r²SCAN on r²SCAN+rVV10 geometries run on bare Ge(100), with buckled dimers (p(2×2)), C atom (in C6H18HfN3; bonded to 3 H and N; one of 6 alike) of the adsorbed product of the step Hf(NMe2)4 → Hf(NMe2)3* + NMe2*, coverage 0.78 per nm² (remark: the product may have lower forms) finished: Bader atomic charge q(C) in the electronic ground state = 0.38 e, atoms-in-molecules (AIM) charge on C with the core vacancy present and its charge counted = -0.75 e, number of electrons gained by the adsorbate on core-hole formation from Bader analysis, which overestimates the charge transfer = 0.18, range (max − min) of C 1s shifts over like atoms in the initial-state approximation = 0.35 eV